First-principles data

HSE06 predicts that orthorhombic Co2Ag3Cu3 (No. 38) (shear strain of +1.5% between the [010] and [001] directions) has a magnetic moment of 0.5 μ_B/atom. PBEsol gives tetragonal EuMg2AgSi (No. 107) a magnetic moment of 1.4 μ_B/atom. HSE06 gives monoclinic Mn4P3 (No. 12) (with the lattice vectors of Mn4As3) a magnetic moment of 2.0 μ_B/atom. GAM predicts that rhombohedral PbVF6 (No. 166) has a magnetic moment of 0.1 μ_B/atom. PBEsol predicts that rhombohedral BaPdMnGa (No. 160) has a magnetic moment of 0.8 μ_B/atom. SOGGA gives orthorhombic Fe5Co2Ni (No. 35) ([100] axis strained uniaxially by -1%) a magnetic moment of 2.0 μ_B/atom. MS1 predicts that Ta4CrFe3 (I4/mmm) (I4/mmm order with 50% unlike pairs) has a magnetic moment of 0.2 μ_B/atom. PBEsol gives tetragonal MnNi5Ga4 (No. 123) (with the lattice vectors of MnNi5Al4) a magnetic moment of 0.4 μ_B/atom. r2SCAN predicts that UCu4Al8 (I4/mmm) (remark: doubtful: the cell isn't fully relaxed) has a magnetic moment of 0.2 μ_B/atom. BLYP gives tetragonal BaMnAs (No. 129) (at 4.5 GPa) (remark: doubtful: it relaxed to a cell whose proportions differ from the given one's by over 8%) a magnetic moment of 0.7 μ_B/atom. WC predicts that Rh2Co3 (I4/mmm) has a magnetic moment of 1.1 μ_B/atom. r2SCAN+D3(BJ) predicts that triclinic C30H15IN9 (No. 1) has a magnetic moment of 0.0 μ_B/atom.